{"formula": "Au2MnMg", "sg": "P4/mmm, no. 123", "xc": "DFT-PBEsol", "remark": "without LO-TO splitting", "highest zone-center phonon frequency [cm⁻¹]": 253}
{"formula": "Al3PAs2", "sg": "Cmc21, no. 36", "xc": "SevenNet-0 (machine-learned potential)", "remark": "without LO-TO splitting", "highest zone-center phonon frequency [cm⁻¹]": 388}
{"formula": "Ga4PdLa", "sg": "Cmcm, no. 63", "xc": "PET-OMat-S (machine-learned potential)", "remark": "without LO-TO splitting", "highest zone-center phonon frequency [cm⁻¹]": 226}
{"formula": "Ba5Zn4Ga", "sg": "P4/mmm", "xc": "DFT-PBEsol", "remark": "without LO-TO splitting", "highest zone-center phonon frequency [cm⁻¹]": 110}
{"formula": "Co8Rh", "sg": "I4/mmm, no. 139", "xc": "DFT-PBEsol", "remark": "without LO-TO splitting", "highest zone-center phonon frequency [cm⁻¹]": 283}
{"formula": "Sr3CaS4", "sg": "P4/mmm", "xc": "DFT-PBEsol", "remark": "without LO-TO splitting", "highest zone-center phonon frequency [cm⁻¹]": 278}
{"formula": "KH2MnPO5", "sg": "Pmn21", "xc": "PET-OMat-S (machine-learned potential)", "remark": "not the ground state; without LO-TO splitting", "highest zone-center phonon frequency [cm⁻¹]": 3447}
{"formula": "SnNi2Sb", "sg": "Pbcm, no. 57", "xc": "DFT-PBEsol", "remark": "without LO-TO splitting", "highest zone-center phonon frequency [cm⁻¹]": 283}